DFT results

MgZrAuPd (F-43m) / PBEsol / elastic constant C44: 44.79 GPa / Poisson's ratio (Hill average): 0.382 / longitudinal speed of sound in a polycrystal: 4.262 km/s / transverse speed of sound in a polycrystal: 1.865 km/s / elastic Debye temperature: 240.8 K
half-Heusler TaPtGa / r2SCAN / electron effective mass: 0.22 m_e